Calculated properties

Q: What does r2SCAN+rVV10 give for the short-circuited ZrB₂/wz-Al₀.₇₅Y₀.₂₅N/ZrB₂ heterostructure (Zr-terminated electrodes, all layers (0001)-oriented) (8 cation planes thick, ordered alloy with zigzag chains of the rarer cation, AlB2-type ZrB2 strained to fit the film, abrupt single-domain model, at the interface that the polarization points away from) (remark: not checked against measurements; the electrode is strained by up to 5.6%)?
A: The 2D density of N(film)···Zr(electrode) close contacts is 32.2 per nm², the minimum d(N–Zr) across the interface (film N, electrode Zr) is 2.39 Å, the mean interfacial bond length between film N and electrode Zr is 2.55 Å, the 2D density of Al(film)···Zr(electrode) close contacts is 24.2 per nm², the minimum d(Al–Zr) across the interface (film Al, electrode Zr) is 3.00 Å and the mean interfacial bond length between film Al and electrode Zr is 3.02 Å.